DFT results

α-quartz SiO2(10-10) with 7.6 vicinal silanols per nm², reaction O-H* + HfCl4 → O-HfCl3* + HCl (first ligand exchange), A = 1.31 nm² per surface cell by rev-vdW-DF2//r2SCAN+rVV10 (remark: r2SCAN+rVV10 missed its lab check on barriers; a lower path may exist) => activation barrier (from the adsorbed state) 0.71 eV, transition-state energy (relative to the separated reactants) -0.07 eV, reverse barrier (from the adsorbed products) 0.11 eV, overall barrier (largest rise from any state to a later one, desorption included) 0.71 eV
Si(100)-(2×1), with one H on each dimer atom, reaction Mo(MeCp)(CO)2(NO) → Mo(MeCp)(CO)(NO)* + CO (Mo(MeCp)(CO)2(NO) = dicarbonyl(methylcyclopentadienyl)(nitrosyl)molybdenum), 1.18 nm² cell by ωB97M-V//r2SCAN+rVV10 (remark: r2SCAN+rVV10 missed its lab check on barriers) => activation barrier (from the adsorbed state) 1.53 eV, transition-state energy (relative to the separated reactants) 0.82 eV
amorphous Si3N4, surface groups: 4.3 NH2/nm² + 4.3 NH/nm², reaction NH2* + Si(OH)(OtBu)3 → C12H27O4Si* + NH3 (Si(OH)(OtBu)3 = tris(tert-butoxy)(hydroxy)silane), A = 1.16 nm² per cell by HSE06-D3(BJ)//r2SCAN+rVV10 (remark: r2SCAN+rVV10 missed its lab check on barriers; a lower path may exist; crowded by its periodic images; its edge-sharing tetrahedra may be unusually reactive; one patch of a glass that a learned potential made; the slab has a lower form) => activation barrier (from the adsorbed state) 1.25 eV, transition-state energy (relative to the separated reactants) -0.33 eV